Computed values

Mn at the Σ11 (113)[1-10] symmetric tilt grain boundary in bcc Mo, substituting for Mo 1.5 Å from the boundary plane, one solute atom per 0.99 nm²
functional: DFT (r2SCAN)
remark: this method missed its lab check
segregation energy from a substitutional site in bulk Mo (negative if bound): -0.28 eV

W at the Mo(110)/TiN(111) coincidence interface with N-terminated TiN, 1 solute per 0.98 nm², 14:13 surface unit cell match, twist angle 0.8°, TiN strain 0.2% and -2.7%
functional: DFT (PBEsol)
remark: not checked against measurements; an idealized interface, with no sites tried inside the TiN
segregation energy from a substitutional site in bulk Mo (negative if bound) (most stable site): 0.01 eV